Calculations on the vacancy-vacancy pair (v_O–v_O) in theta-aluminium oxide (charge +1, spin 1/2, on the O site with 3 Al at a mean 1.83 Å and the O site with 3 Al at a mean 1.79 Å, about C1 symmetry, nucleus: Al with 5 O at 1.84 to 1.96 Å, 3.48 Å from the atom with the most spin) with HSE06 (remark: this charge is never the stable one; the isotropic part lacks core polarization) yield an isotropic ²⁷Al hyperfine coupling a of 67.1 MHz and an axial ²⁷Al hyperfine coupling b (A∥ = a + 2b) of 7.29 MHz.

With r2SCAN on HSE06 geometries, we obtain for the Hf-vacancy pair (Hf_Al–v_Al) in wurtzite aluminum nitride (charge 0, spin 1, about Cs symmetry, nucleus: Al with 4 N at 1.87 to 1.89 Å, 1.87 Å from the atom with the most spin, mean of 2 alike, the higher in isotropic coupling's size of 2 such) (remark: the isotropic part lacks core polarization) an isotropic ²⁷Al hyperfine coupling a of -15.3 MHz and an axial ²⁷Al hyperfine coupling b (A∥ = a + 2b) of 0.43 MHz.